Simulation summary

* organosilicate glass (SiCOH) with two methyl groups to three Si (modelled as Si27C18O45H54), reaction Si-O + HBr → Si-Br + H-O of one molecule with one Si-O bond, at one 1.64 Å bond picked for a low product, with the attacked Si bonded to 3 O and 1 C, and the leaving O to 2 Si at an angle of 134° to the bond, in the product: r²SCAN+rVV10 (remark: the glass is a bond-switching model) atoms-in-molecules (AIM) charge on the Si undergoing attack 3.02 e, net atomic charge of the leaving O from Bader analysis -1.46 e, partial charge (Bader) on the molecule's Br -0.71 e, partial charge (Bader) on the transferred H 0.64 e
* amorphous mixed oxide of indium, gallium and zinc in the atomic proportions 5:1:3, In atom (bonded to 6 O; 3.99 Å from the defect) at an O vacancy holding one H (charge +1; as H on metal; the missing O was bonded to 2 In, 1 Ga and 1 Zn; nearest metals In at 2.0 Å, In at 2.2 Å, Zn at 2.5 Å, Ga at 2.8 Å and Zn at 3.6 Å): r2SCAN (remark: such values missed their lab check, which had only other elements; a learned potential made the glass; the structure isn't a minimum in HSE06) ¹¹⁵In quadrupolar coupling constant C_Q -174 MHz, asymmetry parameter η of the electric field gradient tensor 0.89
* gas-phase dissociation Htfac → tfac + H, parent molecule: trifluoroacetylacetone (enol), tfac: the neutral radical of the trifluoroacetylacetonato ligand: ωB97M-V//ωB97X-D3(BJ) (remark: not checked against measurements) bond dissociation energy at 0 K 4.06 eV
* CH3C(CH2)OH(a) → CH3C(CH)OH(a) + H(a) on the Rh(211) facet: harmonic transition-state theory on rev-vdW-DF2 (remark: this method missed its lab check on barriers) log₁₀ of the forward rate constant kf (s⁻¹) at 200 °C 9.9, log₁₀ of the forward rate constant kf (s⁻¹) at 300 °C 10.5, log₁₀ of the forward rate constant kf (s⁻¹) at 400 °C 10.9, log10 of the reverse reaction rate per site in s⁻¹ at unit coverages and 300 °C 8.4, log10 of the reactive uptake coefficient per gas-surface collision at T = 300 °C 0.0
* polar o-ZrO2 with 3.12% of the cations replaced by C, zero pressure, one Zr31CO64 SQS: r²SCAN+rVV10 mean static k value at fixed strain 24.2, static dielectric tensor component ε11 at fixed strain, with 1 along the long axis a 21.0, strain-clamped static dielectric constant εbb 24.9, static dielectric constant parallel to the polarization axis c at constant strain 26.6
* Si-doped, O-deficient polar orthorhombic Pca2_1 ZrO2 with Si on 3.12% of cation sites and uncompensated vacancies on 3.12% of O sites, cell relaxed to zero stress, single Zr31SiO62 SQS, all units switched together via the tetragonal structure: HSE06 on r²SCAN+rVV10 geometries computed electronic band gap (at the transition state) 1.96 eV
* H_i near the SiO2/Si0.75Ge0.25(110) interface, Si0.75Ge0.25 strained to Si, 5.2 Å deep in the amorphous SiO2 measured from interface #2, number of bonds: 1 to O for charge +1 e, 1 to Si for charge -1 e: HSE06 (remark: one site in one model; a metastable level; this method missed its lab check; includes rebonding) mass-weighted atomic displacement on charge capture or emission, ΔQ (0/-1) 8.0 amu^½ Å
* CNTi2 [I41/amd, #141], ruthenium diffusion by exchange with a vacancy, atomically ordered alloy, impurity substituting for titanium and paired with a vacant titanium site: r2SCAN (remark: this method missed its lab check; diffusion in real samples may be far faster) equilibrium-vacancy diffusion activation energy with μ_Ti set to bulk Ti 9.48 eV
* Co-doped polar orthorhombic Hf0.5Zr0.5O2 (Pca2₁) with Co on 3.12% of cation sites and charge-compensating vacancies on 1.56% of O sites, cell relaxed to zero stress, single Zr16Hf15CoO63 SQS, all units switched together through Pbcm, oxygen penetrating the cation planes: LDA (remark: the same calculation in r2SCAN+rVV10 missed its lab check; real films switch at far lower fields) intrinsic Ec from the steepest slope of the path (forward) 15.5 MV/cm, intrinsic coercive field from the maximum slope of the switching path, backward 15.5 MV/cm
* a-InGaZnO4, O atom (bonded to 1 Ga and 2 Zn; 3.29 Å from the defect) at interstitial H (charge -1; as a hydroxyl; nearest metals Zn at 2.4 Å, Zn at 2.4 Å, Zn at 2.4 Å, Zn at 2.9 Å and Zn at 3.0 Å): HSE06 on r²SCAN geometries (remark: such values missed their lab check; a learned potential made the glass; metals trap two of the electrons, and in HSE06 such forms are almost never as stable as charge +1; includes a lasting rearrangement of the glass; the sign means little, as η is near 1) nuclear quadrupole coupling constant C_Q of ¹⁷O 4.82 MHz
* amorphous SiO2 surface with an OH density of 4.1 nm⁻², phenylphosphonic acid adsorbed, 1.45 nm² surface unit cell, gas-phase pressure of 10 Pa: transition-state theory on rev-vdW-DF2//r²SCAN+rVV10 (remark: not checked against measurements; one patch of a glass that a learned potential made; the slab has a lower form) common logarithm of the fraction of sites occupied by the intact molecule at equilibrium at 250 °C, disregarding reactions -1.3
* Ge-N bond-breaking reaction in wet etching of an oxidized germanium nitride surface (modeled as the cluster Ge(OH)3-NHGe(OH)3) by aqueous OH⁻, 3 additional explicit water molecules, 1 M etchant, associative mechanism: PBE0-D3(BJ)/SMD//B3LYP-D4 (remark: this method missed its lab check) G_rel of the 3rd intermediate (adduct, T = 25 °C, zero at isolated reactants) -5.2 kJ/mol, free energy of the product complex with respect to the isolated reactants at 25 °C -36.5 kJ/mol
* Ar–Os pair (neutral atoms, isolated), lowest-lying state found, classical elastic scattering, repulsive part of the interaction, vs. relative kinetic energy: scalar-relativistic r²SCAN (remark: not checked against measurements) momentum transfer cross-section σmt at a collision energy of 100 eV 4.17 Å², momentum transfer cross-section σmt at a collision energy of 300 eV 2.62 Å², momentum transfer cross-section σmt at a collision energy of 1000 eV 1.43 Å², momentum transfer cross-section σmt at a collision energy of 3000 eV 0.741 Å²
* gaseous ZnEt(NMe2)⁻, doublet, anion of: (dimethylamido)(ethyl)zinc: ωB97X-D3(BJ) (remark: the ion is at best metastable) r(Zn-C) (center to ligand) 2.043 Å, distance between the zinc and nitrogen atoms 1.927 Å, C–Zn–N interatomic angle 121 degrees
* heavily bismuth-doped germanium (Fd-3m, 3.12% of sites substituted, 1.4×10²¹ cm⁻³), neutral dopants in a periodic supercell, undoped r2SCAN lattice parameters, without SOC, CBM taken at L: HSE06 on r²SCAN geometries (remark: this method missed its lab check; the band edge that is followed isn't the host's outermost in this method) computed Eg(doped) − Eg(undoped), taken between host-like band edges -0.073 eV
* the reaction HCHO* → HCO* + H* on Co/Si-terminated CoSi(100): r²SCAN+rVV10//rev-vdW-DF2 (remark: the same calculation in rev-vdW-DF2 missed its lab check; the slab's lower magnetic state isn't used) forward activation barrier from the adsorbed reactant 0.38 eV, Ea,app (from the gas-phase reactant) -1.32 eV
* gaseous Mo(PhMe)2: PBE0-D3(BJ) dipole moment μ 0.43 D, highest occupied molecular orbital energy -4.03 eV, computed HOMO–LUMO energy gap 3.51 eV, zero-point correction 680.6 kJ/mol, S⦵ at 298 K 462 J/(mol K)
* polar o-ZrO2 with 6.25% of the cations replaced by Si, εxx = εyy = -1% referred to the polar phase's (111) plane, this phase's own lowest-energy orientation, one SQS realization, Zr30Si2O64: r2SCAN (remark: not checked against measurements) energy difference from the polar Pca2_1 film, E − E_film(Pca2_1) -0.1 meV per formula unit
* amorphous HfO2 surface with an OH density of 6.7 nm⁻², reaction O-H* + HfCl4 → O-HfCl3* + HCl at a full inhibitor layer of trimethoxy(phenyl)silane (bound by SiPh(OMe)3 + H* → SiC8H11O2* + CH4O; 2.5 per nm²), in-plane cell area 1.19 nm²: ωB97M-V//r²SCAN+rVV10 (remark: not checked against measurements; an unconfirmed saddle; one patch of a glass that a learned potential made; other bonds change too) ETS relative to the separated reactants 0.24 eV, transition-state energy relative to the adsorbed state 1.41 eV, ETS(inhibited) − ETS(uninhibited), each at its best site 1.85 eV
* Cu [Fm-3m, #225], (111) cleavage through a layer of interstitial H, H coverage of the plane 18.09 atoms nm⁻² or 1 per primitive 1×1 cell, no net cell charge, cleavage through a 2.06 Å interlayer gap: PBEsol on rescaled r²SCAN geometries (remark: not checked against measurements) relaxed work of separation W_sep (both surfaces combined) 1.619 J/m²
* H⁺ bound to O at the 180° (100) domain wall in orthorhombic Pca2_1 Hf0.5Zr0.5O2, X2^- mode keeps its sign across the DW, polar layers unshifted, [001] layered cation ordering, q = +1, O_4c site at (0.25, 0.25, 0.25) in the nonpolar reference cell, 1 defect/51 Å² of DW, DW motion by O shifts inside the cation tetrahedra: PBEsol on r²SCAN+rVV10 geometries (remark: not checked against measurements; the proton changes its anion as the wall passes; the fixed cell favours places midway through a step; depends on the cell's width; a lower path may be missing; a well on the path isn't counted; uncorrected for its images' field, which can attract the wall; the defect changes its form as the wall passes) energy barrier for the domain wall to step through the defect in the easier direction 0.293 eV, migration barrier for the domain-wall step through the defect, harder direction 0.345 eV
* B-Ta2O5 [C2/c], interstitial As: DD-RSH-CAM (remark: this charge state isn't settled) shortest As–O separation, defect charge +5 1.78 Å, shortest As–O separation, defect charge +3 1.79 Å, shortest As–O separation, defect charge -1 2.00 Å, shortest As–O separation, defect charge -2 2.00 Å
* gaseous Mn(OH)2, name: dihydroxomanganese: ωB97M-V//ωB97X-D3(BJ) 2S+1 (ground state) 6
* gadolinium- and scandium-doped Pca2_1 Hf0.5Zr0.5O2 with the two dopants on 6.25% and 6.25% of the cation sites respectively and 3.12% of the O sites vacant for charge compensation, 0 GPa, one Hf14Zr14Gd2Sc2O62 quasirandom supercell, lowest of the unconstrained ferroelectric switching paths found, 32 formula units: PBEsol (remark: not checked against measurements; the polar phase is strongly distorted) ΔEsw (switching barrier) 34.4 meV per formula unit